RbLaSeS (space group R3m), at a temperature of 600 K by r²SCAN+rVV10 => 50% thermal conductivity accumulation frequency at 100 nm grain size 55 1/cm, 90% thermal conductivity accumulation frequency at 100 nm grain size 101 1/cm
MgSnN₂ (space group I4̄2d), at a temperature of 300 K by DFT-r2SCAN => 50% thermal conductivity accumulation frequency at 100 nm grain size 100 1/cm, 90% thermal conductivity accumulation frequency at 100 nm grain size 259 1/cm